Simulation summary

ZnInGaO4 (R3m), Rh on Zn's site / DFT-r2SCAN / distance from the Rh atom to its nearest neighbour, O (charge +3): 1.85 Å / displacement of the Rh atom from the lattice site (charge +3): 0.19 Å / distance from the Rh atom to its nearest neighbour, O (charge +2): 1.92 Å / displacement of the Rh atom from the lattice site (charge +2): 0.21 Å / distance from the Rh atom to its nearest neighbour, O (charge +1): 2.03 Å / displacement of the Rh atom from the lattice site (charge +1): 0.17 Å
anatase TiO2 (I4_1/amd, No. 141), point defect Rh_Ti / DFT-r2SCAN / distance from the Rh atom to its nearest neighbour, O (charge +1): 1.89 Å / displacement of the Rh atom from the lattice site (charge +1): 0.05 Å / distance from the Rh atom to its nearest neighbour, O (charge 0): 1.90 Å / displacement of the Rh atom from the lattice site (charge 0): 0.06 Å / distance from the Rh atom to its nearest neighbour, O (charge -1): 2.00 Å / displacement of the Rh atom from the lattice site (charge -1): 0.00 Å
ZnO, point defect Rh_Zn / DFT-r2SCAN (remark: this charge state isn't settled) / distance from the Rh atom to its nearest neighbour, O (charge +1): 1.98 Å / displacement of the Rh atom from the lattice site (charge +1): 0.28 Å